Calculated properties

| crystal | system | method | remark | result |
|---|---|---|---|---|
| α-quartz SiO2(0001) with a geminal silanol density of 9.7 nm⁻² | C atom (bonded to 3 H and Al; one of 2 alike) of intact adsorbed AlMe2(OiPr), θ = 0.70 nm⁻² | r2SCAN ΔSCF on r2SCAN+rVV10 geometries | not checked against measurements | C 1s CLS (reference: C bonded to 3 H and Al in AlMe2(OiPr) gas) -0.97 eV; initial-state part of the C 1s shift (relative to C bonded to 3 H and Al in gaseous AlMe2(OiPr)) -0.31 eV; final-state (screening) part of the C 1s shift (relative to C bonded to 3 H and Al in gaseous AlMe2(OiPr)) -0.66 eV |
| silicon (111) surface with one CH3 bonded to every outermost atom | C atom (in CO2; bonded to 2 O, and to C of the surface) of reacted CO2 (turned into C2H3O2 (with CH3 from the slab, on Si)), θ = 0.87 nm⁻² | PBEsol ΔSCF on r2SCAN+rVV10 geometries | not checked against measurements; other products may be lower; less sure, as electrons probably drifted into a level that the hole pulls down | EB(C 1s) − EB(C 1s of C bonded to 2 O in gas-phase CO2) -5.48 eV |
| clean NiSi(010) (Pnma setting, b the shortest axis) | C atom (bonded to O and Co, and to Ni of the surface) of intact adsorbed Co(CO)3(NO), θ = 0.89 nm⁻² | PBEsol ΔSCF on r2SCAN+rVV10 geometries | not checked against measurements; the thin slab distorts; the surface is metastable, as it has a lower form; partly dissociated, with a bond stretched by over 18%; a bond of the surface opens | binding-energy shift ΔEb of the C 1s photoemission peak after adding the work function of the surface without adsorbates, taking C attached to O and Co in gas-phase Co(CO)3(NO) as zero -3.09 eV |
| m-HfO2 | carbon–nitrogen defect pair (C_O–N_O), charge +1, on the O site with 3 Hf at 2.04 to 2.14 Å, atom: C with 1 N at 1.30 Å and 4 Hf at 2.31 to 2.84 Å, part of the defect | HSE06 ΔSCF on r2SCAN geometries | such values missed their lab check | ΔEB(C 1s) relative to C_i (q = +4) -7.82 eV |
| bare amorphous InGaZnO4 | C atom (in C10H30N5Ta; bonded to 3 H and N; one of 10 alike) of reacted Ta(NMe2)5 (split into C8H24N4Ta (on Ga and O) and C2H6N (on Ga)), coverage 0.86 per nm² | PBEsol ΔSCF on r2SCAN+rVV10 geometries | not checked against measurements; one small patch, and a learned potential made the glass; other products may be lower | core-level C 1s binding-energy shift (relative to C bonded to 3 H and N in gaseous Ta(NMe2)5) 0.48 eV |
| clean Mo(110) | C atom (bonded to 3 H and O) of intact adsorbed MeOH, θ = 0.89 nm⁻² | PBEsol ΔSCF on r2SCAN+rVV10 geometries | not checked against measurements; at best metastable, as a reacted form is lower | core-level C 1s binding-energy shift (relative to C bonded to 3 H and O in gaseous MeOH, after adding the adsorbate-free surface's work function) -1.29 eV |
| clean Cu(111) | C atom (bonded to 3 H and S) of intact adsorbed MeSO3H, θ = 1.14 nm⁻² | PBEsol ΔSCF on r2SCAN+rVV10 geometries | not checked against measurements | core-level C 1s binding-energy shift (relative to C bonded to 3 H and S in gaseous MeSO3H, after adding the adsorbate-free surface's work function) -1.64 eV |
| bare RuAl(110) | C atom (bonded to 3 H and N; C-N 1.44 Å; one of 2 alike) of intact adsorbed Ti(NMe2)4, coverage 1.00 per nm² | RPBE ΔSCF on r2SCAN+rVV10 geometries | not checked against measurements | C 1s core-electron binding energy shift (ΔCEBE) referenced to C attached to 3 H and one N in gaseous Ti(N(CH3)2)4 after addition of the work function of the surface without adsorbates -0.71 eV |
| bare a-Al2O3 | C atom (bonded to 3 H and Al; one of 2 alike) of intact adsorbed AlMe2Cl, θ = 0.90 nm⁻² | PBEsol ΔSCF on r2SCAN+rVV10 geometries | not checked against measurements; one small patch, and a learned potential made the glass; at best metastable, as a reacted form is lower | C 1s core-level shift with respect to C bound to 3 H and Al in gaseous dimethylaluminum chloride -1.08 eV |
| clean W(110) | C atom (in CH3; bonded to 3 H, and to 3 W of the surface) of reacted Pt(MeCp)Me3 (split into C8H13Pt (on W) and CH3 (on W)), θ = 0.88 nm⁻² | PBEsol ΔSCF on r2SCAN+rVV10 geometries | not checked against measurements; other products may be lower | C 1s core-level shift (CLS) referenced to C bonded to 3 H and Pt in a free MeCpPtMe3 molecule, with the adsorbate-free substrate's work function added -0.25 eV |
| Ru(0001)-(2×2) with 0.25 ML of O in hcp sites | C atom (bonded to H and 2 C, and to Ru of the surface; one of 4 alike) of intact adsorbed benzaldehyde, θ = 0.99 nm⁻² | r2SCAN ΔSCF on r2SCAN+rVV10 geometries | not checked against measurements; a bond of the surface opens | core-level C 1s binding-energy shift (relative to C bonded to H and 2 C in gaseous benzaldehyde, 1.38 and 1.40 Å from its heavy neighbours, after adding the adsorbate-free surface's work function) -1.52 eV; initial-state part of the C 1s shift (relative to C bonded to H and 2 C in gaseous benzaldehyde, 1.38 and 1.40 Å from its heavy neighbours, after adding the adsorbate-free surface's work function) 1.18 eV; final-state (screening) part of the C 1s shift (relative to C bonded to H and 2 C in gaseous benzaldehyde, 1.38 and 1.40 Å from its heavy neighbours, after adding the adsorbate-free surface's work function) -2.70 eV |
| pristine NiAl(110) | C atom (bonded to O and Mo; one of 4 alike) of intact adsorbed Mo(CO)6, θ = 1.08 nm⁻² | RPBE ΔSCF on r2SCAN+rVV10 geometries | not checked against measurements; at best metastable, as a reacted form is lower | C 1s core-level shift (work function of the adsorbate-free surface added) with respect to C bound to O and Mo in gaseous molybdenum hexacarbonyl -2.40 eV |
| clean Co(0001) | C atom (in C3H7ClSi; bonded to 2 H and 2 C) of reacted Si(nPr)Cl3 (split into C3H7ClSi (on Co) and 2 × Cl (on Co)), θ = 1.19 nm⁻² | PBEsol ΔSCF on r2SCAN+rVV10 geometries | not checked against measurements; other products may be lower; the hole is probably overscreened in this small cell; a charge-transfer final state, so the main line may lie higher | core-level C 1s binding-energy shift (relative to C bonded to 2 H and 2 C in gaseous Si(nPr)Cl3, after adding the adsorbate-free surface's work function) -1.16 eV |
| pristine TiN(100) | C atom (bonded to 3 H and Si; one of 3 alike) of intact adsorbed SiHMe3, θ = 0.86 nm⁻² | PBEsol ΔSCF on r2SCAN+rVV10 geometries | not checked against measurements; the hole is probably overscreened in this small cell | core-level C 1s binding-energy shift (relative to C bonded to 3 H and Si in gaseous SiHMe3, after adding the adsorbate-free surface's work function) -1.52 eV |
| NH2- and NH-covered beta-phase Si3N4(0001) (6.0 and 6.0 per nm², respectively) | C atom (in C4H10Ga; bonded to 3 H and C; one of 2 alike) of the adsorbed product of the step N-H* + GaEt3 → N-GaEt2* + C2H6, θ = 0.67 nm⁻² | PBEsol ΔSCF on r2SCAN+rVV10 geometries | not checked against measurements; the product may have lower forms | C 1s binding energy shift relative to C bonded to 3 H and C in gas-phase GaEt3 -1.68 eV |
| SiO2/4H-SiC(11-20) | C atom (bonded to 4 Si at 1.85 to 1.92 Å; 3.1 Å from the defect's centre; 5.3 Å into the 4H-SiC from the interface) at a C vacancy (charge +2; 3.8 Å into the 4H-SiC from the interface) in a stack | PBEsol ΔSCF on HSE06 geometries | atoms' shifts narrowly missed their lab check; one small model of the interface | C 1s CLS vs. the same atom with the defect absent 0.92 eV; initial-state part of the defect-induced C 1s BE shift (same atom, with vs. without the defect) 1.06 eV; C 1s chemical shift due to final-state effects, relative to the same atom in the defect-free system -0.14 eV |
| Ir(111)-(2×2) with 0.25 ML of O in fcc sites | C atom (in C9H15Pt; bonded to H, 2 C and Pt, and to Ir of the surface) of the adsorbed product of the step Pt(MeCp)Me3 → C9H15Pt* + H* (Pt(MeCp)Me3 dissociates at a C-H bond of the ring's methyl), θ = 0.98 nm⁻² | PBEsol ΔSCF on r2SCAN+rVV10 geometries | not checked against measurements; the product may have lower forms | core-level C 1s binding-energy shift (relative to C bonded to H, 2 C and Pt in gaseous Pt(MeCp)Me3, 1.43, 1.43 and 2.33 Å from its heavy neighbours, after adding the adsorbate-free surface's work function) 0.08 eV |